DFT results

Calculations on Na3TeF (space group Pm-3m) (temperature: 900, bands: hse06, carriers: electrons, doping: 19) with r2SCAN's bands fitted to HSE06's (without spin-orbit coupling) yield a HSE06 energy gap Eg of the underlying band structure of 3.29 eV.
With DFT-r2SCAN, we obtain for MgIn8 (space group I4/mmm) a hyperbolic bandwidth of 0.00 eV, a metric chroma (C*) of 0.0, a L* colour parameter of 96, a CIELAB a* of 0.00, a CIELAB b* of 0.0 and a lowest plasma energy ħω_p over all polarisations of 7.90 eV.
With r2SCANh, we obtain for CaSnO3 (space group R-3) (remark: without LO-TO splitting) an ω_max(Γ) of 637 cm-1.
With DFT-r2SCAN, we obtain for Ba2Lu2O5 (space group Ima2) a K0 of 98 GPa.